First-principles data

Within r2SCAN on r2SCAN+rVV10 geometries, a freestanding (100)-oriented antipolar Pbca Hf₀.₅Zr₀.₅O₂ thin film with a thickness of 6 cation layers (indexed on a 10.0 × 5.2 × 5.1 Å cell, Hf and Zr in alternate planes, with 4 H2O taken up on each face per 27 Å² cell) (remark: the same calculation in r2SCAN+rVV10 missed its lab check; the bare film is only metastable) is found to have an integral adsorption energy per H₂O, starting from the uncovered film (negative for exothermic uptake) of -1.195 eV.

a slab model of the tetragonal ZrO₂ (112) surface (P42/nmc, free-standing, 8 cation layers) (indexed on a 3.6 × 3.6 × 5.2 Å cell, with 3 H2O taken up on each face per 37 Å² cell) was studied in PBEsol on r2SCAN+rVV10 geometries (remark: the same calculation in r2SCAN+rVV10 missed its lab check; the bare film is only metastable; it may have no barrier to the lower form; only metastable), where its integral adsorption energy per H₂O, starting from the uncovered film (negative for exothermic uptake) equals -1.417 eV.